Relaxed structures from a DFT study of Pd on C's site in SiC (P63mc); 4H polytype, hexagonal (h) C site, neutral

They can include metastable forms, forms that only their symmetry keeps from distorting, and reference structures, such as a clean host or a free molecule. Many lattices were held, and may come from another functional.

A supercell with the defect (35 C, 1 Pd and 36 Si atoms), relaxed in r2SCAN:
72
Lattice="9.228 0 0 4.614 7.9917 0 0 0 10.0714" pbc="T T T"
Si 3.079 5.324 0
Si 6.149 5.324 0
Si 9.228 5.332 0.003
C 4.613 7.981 1.844
C 3.078 0.007 1.879
C 6.149 0.007 1.879
C 1.558 2.687 1.854
C 4.614 2.66 1.873
C 7.671 2.687 1.853
C 3.077 5.329 1.882
C 6.152 5.329 1.882
C 9.228 5.334 1.891
Si 9.228 1.806 2.339
Si 3.079 1.78 2.506
Si 6.149 1.78 2.506
Si 4.614 4.433 2.504
Si 7.686 4.453 2.518
Si 10.771 4.453 2.519
Si 6.154 7.109 2.495
Si 9.228 7.111 2.518
Si 12.301 7.108 2.494
C 3.092 1.778 4.405
C 6.136 1.778 4.403
C 4.615 4.398 4.38
C 7.684 4.463 4.409
C 10.774 4.464 4.409
C 6.207 7.106 4.363
C 9.228 7.113 4.411
C 12.247 7.105 4.364
Pd 9.228 1.305 4.533
Si 3.081 0.005 5.034
Si 6.147 0.005 5.033
Si 4.615 2.664 5.034
Si 9.229 5.339 5.037
Si 1.644 2.749 5.075
Si 7.584 2.749 5.075
Si 3.124 5.324 5.069
Si 6.106 5.324 5.068
Si 4.613 7.18 5.35
C 1.546 2.669 6.941
C 4.614 2.662 6.922
C 7.682 2.669 6.941
C 9.229 5.333 6.92
C 7.686 7.987 6.918
C 10.771 7.988 6.918
C 9.228 0.011 7.031
C 6.187 5.298 6.958
C 12.272 5.299 6.959
Si 4.614 0.884 7.547
Si 4.615 6.169 7.545
Si 1.546 0.891 7.56
Si 7.682 0.891 7.56
Si 3.08 3.548 7.573
Si 6.148 3.549 7.573
Si 9.228 3.563 7.552
Si 7.695 6.207 7.562
Si 10.762 6.207 7.562
C 1.544 0.89 9.445
C 4.614 0.884 9.436
C 7.683 0.889 9.445
C 3.085 3.548 9.45
C 6.141 3.548 9.449
C 9.228 3.556 9.441
C 4.614 6.189 9.45
C 7.69 6.217 9.453
C 10.765 6.217 9.453
Si 1.548 2.669 10.045
Si 7.68 2.67 10.044
Si 4.613 7.972 10.029
Si 3.079 0.002 10.067
Si 6.148 0.001 10.066
Si 4.614 2.655 10.068

A supercell with the defect (127 C, 1 Pd and 128 Si atoms), relaxed in r2SCAN:
256
Lattice="12.304 0 0 6.152 10.6556 0 0 0 20.1428" pbc="T T T"
Si 10.763 7.995 0.001
Si 13.842 7.996 0
C 1.557 2.689 1.847
C 10.742 2.691 1.846
C 6.152 10.648 1.848
C 3.077 0.008 1.876
C 6.152 0.005 1.885
C 9.226 0.009 1.876
C 4.615 2.669 1.879
C 7.686 2.669 1.879
C 3.08 5.335 1.882
C 6.151 5.324 1.871
C 9.222 5.336 1.882
C 12.303 5.336 1.885
C 4.616 7.994 1.877
C 7.687 7.994 1.877
C 10.763 7.997 1.889
C 13.844 7.997 1.888
Si 12.301 1.813 2.34
Si 3.081 1.782 2.505
Si 6.152 1.781 2.513
Si 9.221 1.784 2.505
Si 4.617 4.444 2.514
Si 7.687 4.445 2.513
Si 10.76 4.458 2.508
Si 13.847 4.456 2.507
Si 6.152 7.096 2.507
Si 9.223 7.111 2.525
Si 12.304 7.114 2.52
Si 15.385 7.111 2.524
Si 7.695 9.771 2.501
Si 10.766 9.774 2.518
Si 13.843 9.774 2.518
Si 16.915 9.772 2.498
C 3.102 1.783 4.406
C 6.153 1.776 4.409
C 9.203 1.785 4.405
C 4.615 4.439 4.411
C 7.693 4.44 4.411
C 10.757 4.47 4.405
C 13.849 4.468 4.404
C 6.154 7.06 4.385
C 9.226 7.104 4.418
C 12.306 7.113 4.413
C 15.385 7.106 4.416
C 7.753 9.757 4.372
C 10.77 9.774 4.412
C 13.842 9.775 4.412
C 16.861 9.762 4.369
Pd 12.301 1.309 4.535
Si 3.085 0.004 5.039
Si 9.221 0.006 5.039
Si 4.631 2.673 5.043
Si 7.672 2.674 5.042
Si 3.09 5.345 5.041
Si 6.153 5.318 5.037
Si 9.218 5.347 5.038
Si 12.303 5.343 5.039
Si 10.76 7.994 5.038
Si 13.849 7.995 5.038
Si 12.305 10.653 5.038
Si 1.65 2.749 5.082
Si 10.656 2.749 5.077
Si 4.65 7.969 5.072
Si 7.66 7.97 5.071
Si 6.156 9.838 5.357
C 6.153 0 6.925
C 4.617 2.662 6.93
C 7.689 2.663 6.929
C 10.756 2.677 6.945
C 3.076 5.32 6.928
C 6.152 5.324 6.931
C 9.23 5.32 6.926
C 12.305 5.33 6.925
C 10.77 7.992 6.926
C 13.839 7.993 6.926
C 9.225 10.653 6.926
C 15.386 10.652 6.926
C 12.308 0.012 7.041
C 1.551 2.676 6.951
C 7.726 7.96 6.965
C 16.886 7.96 6.964
Si 1.546 0.891 7.577
Si 4.615 0.884 7.558
Si 7.69 0.884 7.558
Si 10.761 0.891 7.573
Si 6.151 3.549 7.564
Si 3.089 3.557 7.574
Si 9.215 3.558 7.572
Si 12.304 3.559 7.564
Si 4.605 6.201 7.575
Si 7.699 6.202 7.574
Si 10.763 6.217 7.557
Si 13.845 6.218 7.557
Si 6.154 8.832 7.56
Si 9.234 8.868 7.57
Si 12.304 8.877 7.554
Si 15.374 8.867 7.569
C 12.303 8.875 9.449
C 1.542 0.885 9.464
C 4.613 0.883 9.452
C 7.689 0.883 9.451
C 10.76 0.885 9.461
C 3.078 3.548 9.461
C 6.151 3.544 9.456
C 9.224 3.548 9.46
C 12.303 3.547 9.454
C 4.613 6.201 9.465
C 7.689 6.201 9.464
C 10.763 6.211 9.451
C 13.842 6.211 9.451
C 6.15 8.852 9.471
C 9.227 8.877 9.461
C 15.378 8.876 9.461
Si 1.539 2.659 10.08
Si 4.615 2.658 10.079
Si 7.688 2.658 10.078
Si 10.765 2.659 10.08
Si 3.075 5.324 10.082
Si 6.152 5.319 10.084
Si 9.228 5.324 10.081
Si 12.304 5.326 10.075
Si 4.615 7.982 10.083
Si 7.688 7.982 10.083
Si 10.766 7.989 10.076
Si 13.841 7.989 10.076
Si 6.152 10.639 10.071
Si 9.23 10.651 10.082
Si 12.304 10.651 10.073
Si 15.378 10.651 10.081
C 1.538 2.663 11.965
C 4.614 2.661 11.964
C 7.69 2.661 11.964
C 10.766 2.663 11.964
C 3.074 5.325 11.967
C 6.152 5.323 11.968
C 9.23 5.325 11.966
C 12.304 5.326 11.962
C 4.611 7.986 11.97
C 7.694 7.986 11.969
C 10.767 7.989 11.963
C 13.841 7.989 11.963
C 6.152 10.652 11.961
C 9.23 10.653 11.966
C 12.304 10.653 11.961
C 15.379 10.653 11.966
Si 3.077 1.774 12.592
Si 6.153 1.773 12.592
Si 9.229 1.774 12.592
Si 12.305 1.772 12.59
Si 4.614 4.438 12.594
Si 7.692 4.438 12.593
Si 10.768 4.439 12.593
Si 13.842 4.439 12.593
Si 6.153 7.102 12.594
Si 9.231 7.102 12.595
Si 12.305 7.103 12.592
Si 15.379 7.102 12.595
Si 7.691 9.765 12.591
Si 10.768 9.766 12.592
Si 13.842 9.766 12.592
Si 16.919 9.765 12.591
C 3.078 1.777 14.484
C 6.154 1.776 14.483
C 9.23 1.777 14.484
C 12.306 1.777 14.483
C 4.615 4.441 14.485
C 7.693 4.441 14.485
C 10.769 4.442 14.484
C 13.843 4.442 14.484
C 6.154 7.105 14.486
C 9.232 7.105 14.486
C 12.306 7.106 14.485
C 15.38 7.105 14.486
C 7.692 9.769 14.484
C 10.769 9.768 14.484
C 13.843 9.768 14.484
C 16.92 9.769 14.484
Si 0.001 0 15.103
Si 3.078 0 15.104
Si 6.153 0 15.106
Si 9.228 0 15.104
Si 1.539 2.665 15.103
Si 4.615 2.664 15.103
Si 7.691 2.664 15.103
Si 10.767 2.665 15.103
Si 3.076 5.33 15.105
Si 6.153 5.329 15.105
Si 9.23 5.33 15.105
Si 12.305 5.33 15.106
Si 4.614 7.992 15.105
Si 7.692 7.992 15.104
Si 10.768 7.993 15.107
Si 13.842 7.993 15.107
C 0 0.001 16.989
C 3.078 0.001 16.99
C 6.152 0.001 16.992
C 9.227 0.001 16.99
C 1.539 2.667 16.989
C 4.615 2.665 16.988
C 7.689 2.665 16.988
C 10.765 2.667 16.989
C 6.152 5.329 16.991
C 9.228 5.332 16.99
C 12.304 5.332 16.992
C 15.38 5.331 16.99
C 7.692 7.993 16.99
C 10.767 7.994 16.994
C 13.841 7.994 16.995
C 16.917 7.993 16.99
Si 1.539 0.889 17.613
Si 4.614 0.889 17.62
Si 7.688 0.889 17.62
Si 10.763 0.889 17.613
Si 3.079 3.556 17.613
Si 6.151 3.552 17.617
Si 9.223 3.556 17.613
Si 12.303 3.556 17.614
Si 4.613 6.217 17.62
Si 7.689 6.217 17.62
Si 10.765 6.218 17.623
Si 13.841 6.218 17.623
Si 6.151 8.877 17.614
Si 9.228 8.881 17.622
Si 12.303 8.881 17.625
Si 15.379 8.881 17.622
C 1.538 0.892 19.504
C 4.613 0.89 19.512
C 7.686 0.89 19.512
C 10.762 0.892 19.504
C 3.082 3.559 19.503
C 6.149 3.552 19.508
C 9.216 3.56 19.502
C 12.302 3.558 19.506
C 4.613 6.217 19.511
C 7.686 6.217 19.511
C 10.762 6.219 19.517
C 13.841 6.219 19.517
C 6.15 8.874 19.503
C 9.225 8.882 19.515
C 12.302 8.881 19.519
C 15.378 8.882 19.515
Si 3.077 0.004 20.133
Si 6.151 0.003 20.14
Si 9.224 0.005 20.132
Si 1.548 2.675 20.105
Si 4.615 2.667 20.133
Si 7.685 2.667 20.133
Si 10.753 2.676 20.105
Si 6.151 5.327 20.132
Si 9.223 5.334 20.136
Si 12.302 5.334 20.137
Si 15.382 5.333 20.137
Si 4.613 7.991 20.135
Si 7.689 7.992 20.136
Si 6.151 10.65 20.105

A supercell with the defect (35 C, 1 Pd and 36 Si atoms), relaxed in HSE06 with r2SCAN's correction to the forces for the k-mesh:
72
Lattice="9.2062 0 0 4.6031 7.9728 0 0 0 10.0483" pbc="T T T"
Si 4.6 2.647 0
Si 3.067 5.31 0.005
Si 6.132 5.31 0.004
Si 9.203 5.319 0.005
C 4.603 7.967 1.846
C 3.071 0.008 1.878
C 6.135 0.008 1.878
C 1.554 2.683 1.855
C 4.603 2.655 1.872
C 7.653 2.683 1.854
C 6.137 5.318 1.882
C 9.206 5.323 1.89
C 12.276 5.318 1.882
Si 9.209 1.809 2.342
Si 3.074 1.779 2.505
Si 6.137 1.779 2.504
Si 4.606 4.426 2.502
Si 7.671 4.447 2.515
Si 10.747 4.447 2.516
Si 6.141 7.096 2.493
Si 9.209 7.099 2.516
Si 12.275 7.096 2.494
C 3.088 1.782 4.398
C 6.131 1.781 4.396
C 4.61 4.396 4.374
C 7.675 4.459 4.401
C 10.751 4.46 4.401
C 6.197 7.096 4.359
C 9.212 7.106 4.404
C 12.227 7.095 4.359
Pd 9.214 1.291 4.528
Si 3.075 0.01 5.026
Si 6.137 0.01 5.026
Si 4.607 2.662 5.025
Si 9.21 5.334 5.029
Si 1.637 2.747 5.063
Si 7.576 2.745 5.063
Si 3.114 5.312 5.059
Si 6.1 5.312 5.058
Si 4.605 7.156 5.347
C 1.541 2.663 6.926
C 4.604 2.656 6.909
C 7.667 2.663 6.926
C 6.172 5.288 6.944
C 9.208 5.322 6.908
C 12.245 5.288 6.946
C 7.669 7.97 6.906
C 10.746 7.97 6.906
C 9.208 0.008 7.02
Si 1.54 0.887 7.546
Si 4.601 0.88 7.533
Si 7.663 0.887 7.545
Si 9.204 3.553 7.538
Si 4.602 6.15 7.541
Si 7.675 6.192 7.548
Si 10.735 6.192 7.548
Si 3.07 3.538 7.558
Si 6.133 3.539 7.558
C 1.534 0.884 9.427
C 4.597 0.878 9.418
C 7.658 0.884 9.427
C 3.072 3.535 9.432
C 6.121 3.535 9.431
C 9.2 3.544 9.423
C 4.597 6.17 9.436
C 7.665 6.199 9.435
C 10.734 6.198 9.435
Si 3.069 0.001 10.047
Si 6.13 0.001 10.047
Si 1.541 2.662 10.026
Si 7.659 2.663 10.025
Si 4.599 7.954 10.01

A supercell with the defect (35 C, 1 Pd and 36 Si atoms), relaxed in PBEsol with r2SCAN's correction to the forces for the k-mesh:
72
Lattice="9.2371 0 0 4.6185 7.9995 0 0 0 10.0796" pbc="T T T"
Si 3.078 0.001 0
Si 6.15 0.001 -0.001
Si 4.614 2.657 0
Si 3.075 5.325 0.008
Si 6.154 5.325 0.008
Si 9.233 5.337 0.005
C 4.618 7.989 1.848
C 3.081 0.009 1.886
C 6.155 0.008 1.885
C 1.562 2.693 1.856
C 4.619 2.665 1.879
C 7.676 2.694 1.854
C 6.159 5.336 1.89
C 9.238 5.341 1.895
C 12.316 5.336 1.89
Si 9.24 1.815 2.335
Si 3.084 1.786 2.513
Si 6.158 1.786 2.512
Si 4.622 4.442 2.511
Si 7.699 4.46 2.522
Si 10.782 4.46 2.523
Si 6.161 7.121 2.502
Si 9.24 7.123 2.525
Si 12.317 7.12 2.502
C 3.101 1.788 4.412
C 6.15 1.788 4.41
C 4.628 4.42 4.391
C 7.706 4.47 4.413
C 10.786 4.47 4.414
C 6.218 7.119 4.374
C 9.244 7.129 4.419
C 12.269 7.118 4.375
Pd 9.242 1.295 4.522
Si 3.087 0.012 5.043
Si 6.158 0.013 5.043
Si 4.623 2.675 5.043
Si 9.242 5.351 5.046
Si 1.639 2.747 5.081
Si 7.604 2.747 5.082
Si 3.116 5.326 5.072
Si 6.132 5.326 5.069
Si 4.622 7.196 5.367
C 1.547 2.673 6.95
C 4.619 2.666 6.931
C 7.692 2.674 6.949
C 9.239 5.341 6.929
C 7.694 7.997 6.929
C 10.782 7.999 6.928
C 6.189 5.31 6.961
C 12.29 5.311 6.964
C 0.002 0 7.054
Si 1.544 0.891 7.571
Si 4.617 0.884 7.558
Si 7.689 0.892 7.569
Si 3.081 3.55 7.58
Si 6.152 3.552 7.58
Si 9.235 3.566 7.561
Si 4.618 6.171 7.578
Si 7.7 6.214 7.571
Si 10.772 6.215 7.572
C 4.611 0.881 9.448
C 1.538 0.886 9.457
C 7.683 0.886 9.457
C 3.082 3.548 9.459
C 6.139 3.547 9.458
C 9.23 3.556 9.452
C 4.611 6.186 9.472
C 7.69 6.219 9.464
C 10.77 6.219 9.464
Si 4.614 7.979 10.04
Si 1.546 2.671 10.054
Si 7.683 2.672 10.053
